Calculations on rhombohedral InF₃ (indium(III) fluoride) [R-3c] (in the IrF₃ lattice) with PBEsol yield a lowest optical phonon at the zone centre (negative if imaginary) of 89.80 cm⁻¹, a mean electronic relative permittivity of 2.575, a long-wavelength refractive index (mean over directions) of 1.605 and a birefringence (extraordinary less ordinary index) of -0.005. Calculations on orthorhombic Mg₃S₂Te [Immm] with PBEsol yield a lowest optical phonon at the zone centre (negative if imaginary) of 74.82 cm⁻¹.